{"formula": "zinc-blende SiGe", "case": "P-for-Si substitution paired with H at an interstitial site, an ordered alloy, in its lowest form at each charge", "xc": "HSE06", "remark": "not checked against measurements", "relaxation volume (charge 0) [Å³]": 1.4, "slope of the formation energy with tensile biaxial strain in the (001) plane (charge 0) [meV/%]": -10, "slope of the formation energy with tensile strain under uniaxial stress along [110] (charge 0, minimum over orientations) [meV/%]": -14, "slope of the formation energy with tensile strain under uniaxial stress along [110] (charge 0, maximum over orientations) [meV/%]": 5}
{"formula": "4-formula-unit SrTiO3 perovskite supercell with 1 Zr substituted for Ti", "case": "(001) film clamped to the lattice of SrRuO3, space group P1, pseudocubic axes a ≤ b, single domain at 0 K and fixed strain", "xc": "LDA", "remark": "the same calculation in r2SCAN+rVV10 missed its lab check; functionals give different space groups; for one orientation of the dopants; the cell is polar, so this may be a frozen ferroelectric's response; omits the quantum motion that keeps real SrTiO3 non-polar", "mean static permittivity": 156, "static permittivity normal to the film": 45.4, "static permittivity along a": 211, "static permittivity along b": 212, "static permittivity along c": 45.4}
{"formula": "gas-phase reaction TaCl4(OiPr) → TaCl4(OH) + propene", "xc": "transition-state theory on CCSD(T)//PBE0-D3(BJ)", "remark": "not checked against measurements", "log10 of the high-pressure rate constant in s⁻¹ (200 °C)": -3.6, "log10 of the high-pressure rate constant in s⁻¹ (300 °C)": -0.5, "log10 of the high-pressure rate constant in s⁻¹ (400 °C)": 1.7}
{"formula": "InGaZnO4 quenched into the amorphous state at 270 K ps⁻¹", "case": "O atom (of a hydroxyl; neighbours Zn at 1.94 Å (which has 4 O), Ga at 2.13 Å (5 O), In at 2.39 Å (6 O); H at 0.991 Å; 0.99 Å from the defect) at interstitial H (charge -1; as a hydroxyl; nearest metals Zn at 2.1 Å, Ga at 2.3 Å, Ga at 2.5 Å, In at 2.9 Å and In at 3.2 Å)", "xc": "HSE06 ΔSCF on r2SCAN geometries", "remark": "a learned potential made the glass; metals trap two of the electrons, and in HSE06 such forms are almost never as stable as charge +1; includes a lasting rearrangement of the glass; without the cell's charged background, about 0.2 eV higher per unit of positive charge", "core-level O 1s binding-energy shift (relative to its element's mean in the defect-free film) [eV]": 1.22}
{"formula": "Zr(CH2)(CH3)Cp2 adsorbed on Si-terminated ZrSi2(021) (axes c < a < b)", "xc": "r2SCAN+rVV10//rev-vdW-DF2", "remark": "the same calculation in rev-vdW-DF2 missed its lab check", "formation energy (against Zr(s), CH4(g) and H2(g)) [eV]": 10.44}
{"formula": "interstitial O in amorphous Ga-Zn oxide (Ga:Zn = 1:5)", "case": "at a site where it rests at charge 0 as a peroxide ion, with O bonded to Zn at 1.93 Å, Zn at 2.08 Å, and O bonded to Zn at 1.94 Å, Zn at 1.98 Å", "xc": "HSE06 (relaxed in HSE06)", "remark": "a learned potential made the glass; not checked against measurements, and a related check on crystals missed; one site in one model; a lower form of another sort isn't counted", "transition level below conduction band (0/-1) [eV]": 0.52, "transition level above valence band (0/-1) [eV]": 2.00}
{"formula": "N,N'-dimethyl-2,4-pentanediimine (enamine) adsorbed on bare Cu(111)", "case": "coverage 1.14 per nm², intact", "xc": "r2SCAN+rVV10", "shortest bond from adsorbate C to surface Cu [Å]": 2.33, "shortest bond from adsorbate N to surface Cu [Å]": 2.15, "largest change in C-C bond length on adsorption [Å]": 0.028, "largest change in C-N bond length on adsorption [Å]": 0.013, "largest change in N-H bond length on adsorption [Å]": -0.012}
{"formula": "polar Pca2₁ ZrO2 with cation-site Ga and anion-site F fractions of 6.25% and 3.12% respectively", "case": "stress-free, one quasi-random Zr30Ga2O62F2 cell, uniform polarization reversal with the polar and spacer layers swapping roles", "xc": "PBEsol", "remark": "not checked against measurements", "switching barrier [meV per formula unit]": 45.8, "energy of the reversed state relative to the start, with the dopants left in place [meV per formula unit]": 35.4, "spontaneous polarization (half the charge switched along c) [μC/cm²]": 46.7}
{"formula": "beta-Si3N4", "sg": "No. 176", "case": "N interstitial, charge +2, spin 1/2, about Cs symmetry", "xc": "PBEsol on HSE06 geometries", "net spin on all the N atoms [electrons]": 0.91, "net spin on all the Si atoms [electrons]": 0.09}
{"formula": "gas-phase reaction RhCl3 + CH3OH → Rh(CH3O)Cl2 + HCl", "xc": "collision-limit rate theory on CCSD(T)//ωB97X-D3(BJ)", "remark": "the same calculation in ωB97M-V missed its lab check on rates; no saddle was found, and the real rate may be far lower; a ground state's spin is unsure", "log10 of an upper bound on the rate constant in cm³ molecule⁻¹ s⁻¹ (100 °C, high-pressure limit)": -11.0, "log10 of an upper bound on the rate constant in cm³ molecule⁻¹ s⁻¹ (200 °C, high-pressure limit)": -10.8, "log10 of an upper bound on the rate constant in cm³ molecule⁻¹ s⁻¹ (300 °C, high-pressure limit)": -10.7, "log10 of an upper bound on the rate constant in cm³ molecule⁻¹ s⁻¹ (400 °C, high-pressure limit)": -10.5}
{"formula": "[Mn(NH3)4(H2O)2]³⁺(aq)", "case": "octahedral, quintet", "xc": "ωB97M-V/SMD//B3LYP-D4 with no outer waters", "Wiberg bond order from Mn to ammonia": 0.38, "Wiberg bond order from Mn to water": 0.16}
{"formula": "NaCl-type InTe", "case": "r2SCAN structure", "xc": "r2SCAN + SOC + Boltzmann transport with a constant relaxation time", "remark": "the same calculation in r2SCAN missed its lab check on Hall coefficients for a constant mean free path; without dispersion, so weakly bound layers or chains may lie too far apart", "ordinary weak-field Hall coefficient at 295 K (negative if electron-like) [×10⁻¹⁰ m³/C]": -3.80}
{"formula": "Ni1 Si2", "sg": "No. 225", "case": "nitrogen atoms inserted at random interstitial positions, 2.9 per 100 lattice sites, atoms at rest, averaged over directions", "xc": "LDA + Kubo-Greenwood on PBEsol geometries", "remark": "not checked against measurements; over 15% unsure, as the sampled cells differ", "residual resistivity [μΩ cm]": 56.3, "residual resistivity per defect concentration [μΩ cm per % of sites]": 19}
{"formula": "Al8Mo3", "sg": "C2/m", "case": "0.2 at.% excess Al, cell with β = 101°", "xc": "r2SCAN + transition-state theory with r2SCAN vibrations", "remark": "this method missed its lab check on diffusion in compounds; a lower path may exist", "Arrhenius activation energy at 300 °C of the net-transport (not tracer) diffusivity of Al (along b) [eV]": 3.50, "log10 of the net-transport (not tracer) diffusivity of Al in cm²/s at 100 °C (along b)": -47.4, "log10 of the net-transport (not tracer) diffusivity of Al in cm²/s at 300 °C (along b)": -30.9, "log10 of the net-transport (not tracer) diffusivity of Al in cm²/s at 400 °C (along b)": -26.3, "prefactor of the net-transport (not tracer) diffusivity of Al (along b) [cm²/s]": 0.7, "activation volume of the net-transport (not tracer) diffusivity of Al (along b) [atomic volumes]": 0.72}
{"formula": "pre-reactive complex for the protonolysis reaction BCl3 + CH3CH(CH3)OH → BCl2OCH(CH3)2 + HCl in the gas phase", "case": "singlet", "xc": "r2SCAN-D4//ωB97X-D3(BJ)", "remark": "not checked against measurements", "enthalpy at 298 K relative to the separated reactants [kJ/mol]": -54.7}
{"formula": "reaction MoO2(acac)2* → MoO2(CH3C(O)CHC(CH2)O)(acac)* + H* on Mo(321)", "case": "acac: acetylacetonate", "xc": "harmonic transition-state theory on RPBE//rev-vdW-DF2", "log10 of the forward rate constant in s⁻¹ (200 °C)": 12.1, "log10 of the forward rate constant in s⁻¹ (300 °C)": 12.2, "log10 of the forward rate constant in s⁻¹ (400 °C)": 12.3, "log10 of the backward rate constant in s⁻¹ (300 °C, per site at unit coverages)": 4.7, "log10 of the reaction probability per collision from the gas (300 °C)": 0.0}
{"formula": "the reaction Al(C2H5)3Cl* + Ti(N(CH3)2)2Cl* → Ti(N(CH3)2)2(C2H5)Cl* + Al(C2H5)2Cl* on Al-terminated Al3Ti(110)", "xc": "harmonic transition-state theory on r2SCAN+rVV10//rev-vdW-DF2", "remark": "the same calculation in rev-vdW-DF2 missed its lab check on barriers; may include the slab's own magnetism; only an estimate, as no saddle converged", "log10 of the forward rate constant in s⁻¹ (200 °C, per site at unit coverages)": -0.7, "log10 of the forward rate constant in s⁻¹ (300 °C, per site at unit coverages)": 1.3, "log10 of the forward rate constant in s⁻¹ (400 °C, per site at unit coverages)": 2.7, "log10 of the backward rate constant in s⁻¹ (300 °C, per site at unit coverages)": 1.8}
{"formula": "parallel-aligned InSe homobilayer with AbbA-BccB stacking order", "case": "under a vertical pressure of 0.5 GPa, sites lettered from the bottom, anions in capitals", "xc": "r2SCAN+rVV10", "remark": "not checked against measurements", "valence band maximum relative to the vacuum above (at 0.19 of the way from Γ to K) [eV]": -5.903, "share of the valence band maximum on layer 1 from the bottom [%]": 50, "share of the valence band maximum on layer 2 from the bottom [%]": 50, "conduction band minimum relative to the vacuum above (at Γ) [eV]": -4.414, "share of the conduction band minimum on layer 1 from the bottom [%]": 48, "share of the conduction band minimum on layer 2 from the bottom [%]": 52}
{"formula": "amorphous In-Zn oxide (In:Zn = 1:1)", "case": "Zn atom (bonded to 4 O at 1.96 to 2.07 Å), defect-free, quenched sample 3", "xc": "LAK on r2SCAN geometries", "remark": "such values missed their lab check; a learned potential made the glass", "quadrupole coupling C_Q of ⁶⁷Zn [MHz]": 17.9}
{"formula": "wz-AlN:Mg,Ti with 8.33% Mg and 8.33% Ti as percentages of all cation sites", "case": "(0001) film at -1% biaxial strain, one quasi-random Al40Mg4Ti4N48 cell, single domain", "xc": "r2SCAN+rVV10", "remark": "not checked against measurements", "piezoelectric constant e33 [C/m²]": 1.60, "piezoelectric constant e31 [C/m²]": -0.66, "piezoelectric constant e15 [C/m²]": -0.34, "piezoelectric constant e31,f of a clamped film [C/m²]": -1.21}
{"formula": "hydroxylated β-Ga2O3(010), with 5.8 terminal OH and 5.8 bridging OH per nm²", "case": "reaction OH* + EtSH → SEt* + H2O (surface group's replacement), 1.37 nm² cell", "xc": "HSE06-D3(BJ)//r2SCAN+rVV10", "remark": "not checked against measurements", "adsorption energy before reaction (negative if bound) [eV]": -0.75, "reaction energy (from the separated reactants to the separated products) [eV]": -0.34, "reaction energy (from the separated reactants to the separated products, at the best site found) [eV]": -0.44, "reaction energy (from the separated reactants to the adsorbed products, before desorption) [eV]": -0.84, "desorption energy of the gaseous product [eV]": 0.50}
{"formula": "TiN(111) slab capped by a complete O plane in place of the next N plane, with one O–H bond per three capping O atoms", "case": "C atom (in C6H16N, which has no bond to the surface; bonded to 2 H, N and C; one of 3 alike) of reacted NEt3 (turned into C6H16N (with H from the slab, with no bond to the surface)), coverage 1.08 per nm²", "xc": "PBEsol ΔSCF on r2SCAN+rVV10 geometries", "remark": "its lab check passed, but had no case like this; an idealized termination; other products may be lower; the hole is probably overscreened in this small cell; a charge-transfer final state, so the main line may lie higher", "core-level C 1s binding energy (from the Fermi level, calibrated to one measured line) [eV]": 287.73}
{"formula": "elementary step C2H5* + * → CH3* + CH2* on W(110)", "xc": "r2SCAN+rVV10//rev-vdW-DF2", "remark": "not checked against measurements", "reaction energy (each species adsorbed separately) [eV]": -0.73}
{"formula": "α-cristobalite SiO2(101) with single silanols (one OH per surface Si) at 4.9 per nm²", "case": "reaction O-Hf(C5H5)(NMe2)2* + H2O → O-Hf(NMe2)2(OH)* + CpH (co-reactant's ligand exchange; following O-H* + HfCp(NMe2)3 → O-Hf(C5H5)(NMe2)2* + HNMe2; the grafted Hf is bonded to one O of the surface), 1.63 nm² cell", "xc": "transition-state theory on RPBE//r2SCAN+rVV10", "remark": "r2SCAN+rVV10 missed its lab check on barriers; a higher saddle may lie on the way", "log10 of the rate constant of crossing the barrier in s⁻¹ (from the adsorbed state, 300 °C)": 5.1, "log10 of the rate constant of crossing the barrier in s⁻¹ (from the adsorbed state, 400 °C)": 6.4}
{"formula": "gaseous CCl3I⁻", "case": "doublet, anion of: trichloroiodomethane", "xc": "ωB97X-D3(BJ)", "zero-point energy [eV]": 0.200, "lowest harmonic wavenumber [cm-1]": 79, "highest harmonic wavenumber [cm-1]": 802}
{"formula": "gas-phase dissociative electron attachment e⁻ + LaEtCl2 → LaEtCl⁻ (rearranged) + Cl", "xc": "B2GP-PLYP-D3(BJ)//ωB97X-D3(BJ)", "remark": "not checked against measurements", "thermochemical threshold energy at 0 K [eV]": 4.46}
{"formula": "pair of neutral Kr and Ru atoms in vacuum", "case": "lowest electronic state found, head-on collision, by centre-of-mass energy", "xc": "scalar-relativistic MP2", "remark": "not checked against measurements; less sure, as one determinant describes the pair poorly", "distance of closest approach (at 1 eV) [Å]": 2.191}
{"formula": "Ru(0001)-p(2×2)-O (θ = 1/4, hcp sites)", "case": "Cl atom (bonded to Hf, and to 2 Ru of the surface) of intact adsorbed HfCl4, coverage 0.99 per nm²", "xc": "r2SCAN ΔSCF on r2SCAN+rVV10 geometries", "remark": "its lab check passed, but had no case like this", "core-level Cl 2p3/2 binding energy (from the Fermi level, calibrated to one measured line) [eV]": 198.80}
{"formula": "out-diffusion of hydrogen at the (111) face of iridium", "case": "the most weakly bound atom of an adsorbed layer of 15.5 H atoms/nm² (9 per cell), with the others left on the surface, from its most stable site 2.15 to 4.3 Å deep to that up to 2.15 Å deep", "xc": "BEEF-vdW on rescaled rev-vdW-DF2 geometries", "remark": "not checked against measurements", "overall barrier (without zero-point energy) [eV]": 0.25}
{"formula": "gas-phase reaction CH3CH2OH + cyclo[OSiH2OSiH2OSiH2] → CH3CH2OSiH2OSiH2OSiH2OH", "case": "second reactant: a molecular model of a siloxane ring of three Si; surface modeled: silica", "xc": "PW6B95-D3(BJ)//ωB97X-D3(BJ)", "remark": "not checked against measurements", "reaction enthalpy at 298 K [kJ/mol]": -28.1}
{"formula": "rock-salt MgO", "case": "N-for-O substitution, charge +1, spin 1, about D3d symmetry, nucleus: Mg with 5 O at 2.01 to 2.10 Å and 1 N at 2.22 Å, 2.22 Å from the atom with the most spin, mean of 6 alike", "xc": "HSE06", "remark": "the isotropic part lacks core polarization", "principal ²⁵Mg hyperfine value (smallest in size) [MHz]": 0.66, "principal ²⁵Mg hyperfine value (middle in size) [MHz]": 2.38, "principal ²⁵Mg hyperfine value (largest in size) [MHz]": 2.39}
{"formula": "interstitial hydrogen near the interface between amorphous HfO2 and the underlying amorphous InGa3Zn2O8", "case": "3.4 Å into the amorphous HfO2 from interface 2, bonded to 1 O at charge +1, bonded to 2 Hf at charge -1", "xc": "r2SCAN", "remark": "one site in one model; shallow levels aren't counted", "stable charge across the gap of amorphous InGa3Zn2O8 [e]": 1}